Y3FeAg, (010) film, about 8 Å thick (on the ordered crystal's own axes) by DFT-PBEsol -> vacuum work function 2.98 eV
tetragonal CoFe7 (No. 139), (100) facet, 9.9 Å thick layer by DFT-PBEsol -> vacuum work function 4.98 eV
monoclinic Mo2WNb2S10 (No. 8), two-dimensional (2D) nanosheet, 2-layer-thick film by HSE06+D3(BJ) -> vacuum work function 6.16 eV
Ir2In3, (0001) film, about 11 Å thick, with Cd for the outermost In by hybrid DFT (HSE06) -> vacuum work function 3.69 eV
NbW4Mo (C2/m), (100) surface, 11.7 Å film by r²SCAN+SOC -> vacuum work function 4.32 eV
tetragonal Al2Hf3 (No. 136), (100) facet, 7.5 Å thick layer by DFT (r2SCAN) -> vacuum work function 3.81 eV
rhombohedral V4C3 (No. 166), (11-20) facet, 5.8 Å thick layer by DFT (LDA) -> vacuum work function 3.97 eV
tetragonal Pd2Ti (No. 139), (001) facet, 8.6 Å thick layer by r²SCAN+SOC -> vacuum work function 4.63 eV
orthorhombic BiIn2Te (No. 63), (010) facet, 8.9 Å thick layer by DFT (r2SCAN) -> vacuum work function 4.72 eV
tetragonal AlRu2Si (No. 123), (110) facet, 4.1 Å thick layer by rVV10 -> vacuum work function 4.92 eV
tetragonal Pt2Rh (No. 141), (101) facet, 7.6 Å thick layer by DFT (r2SCAN) -> vacuum work function 5.43 eV
trigonal Ca7Ba2 (No. 162), (10-10) facet, 11.9 Å thick layer by optB88-vdW (remark: doubtful) -> vacuum work function 1.20 eV
monoclinic GaNi2Sc4Ge4 (No. 12), (110) facet, 11.4 Å thick layer by DFT (r2SCAN) -> vacuum work function 3.41 eV
hexagonal SnZrScC (No. 187), (11-20) facet, 5.0 Å thick layer by DFT (r2SCAN) -> vacuum work function 3.23 eV
tetragonal CuPd8 (No. 139), (110) facet, 5.8 Å thick layer by HISS -> vacuum work function 5.10 eV
rhombohedral CuNiSrSi (No. 160), (11-20) facet, 6.1 Å thick layer by hybrid DFT (HSE06) -> vacuum work function 3.25 eV
In2La3, (010) slab, roughly 7 Å in thickness, outermost In sites occupied by Pb by v2-sregTM -> vacuum work function 3.87 eV
Ni3AuSb8 (R-3), (0001) surface, 7.3 Å film by DFT-PBEsol -> vacuum work function 4.55 eV
CaPtGe (P21/c), (001) surface, 3.5 Å film by r²SCAN+SOC -> vacuum work function 3.55 eV
PdAl2, (110) film, about 15 Å thick by DFT (r2SCAN) -> vacuum work function 4.53 eV
PtCoGe, (010) film, about 9 Å thick (on the ordered crystal's own axes) by DFT (r2SCAN) -> vacuum work function 5.00 eV
monoclinic RuZr5 (No. 12), (100) facet, 20.5 Å thick layer by hybrid DFT (HSE06) -> vacuum work function 3.30 eV
orthorhombic Pt3Nb2 (No. 71), (001) facet, 21.2 Å thick layer by rev-vdW-DF2 -> vacuum work function 5.47 eV
rhombohedral RhLa2 (No. 166), (11-20) facet, 4.2 Å thick layer by hybrid DFT (HSE06) -> vacuum work function 2.80 eV